Simulation summary

At the r2SCAN+rVV10 level, YLaSbTe (R3m, #160) shows an EFG tensor eigenvalue Vzz for La of 0.57 ×10²¹ V/m², a ηQ(La) of 0.00, a magnitude of the La quadrupole coupling constant of 2.82 MHz, a highest La NQR frequency of 0.604 MHz, an EFG tensor eigenvalue Vzz for Y of 0.14 ×10²¹ V/m² and a ηQ(Y) of 0.00.
At the r2SCAN meta-GGA level, Pd2FeTe2 (Ibam, #72) shows an EFG tensor eigenvalue Vzz for Te of -15.6 ×10²¹ V/m² and a ηQ(Te) of 0.09.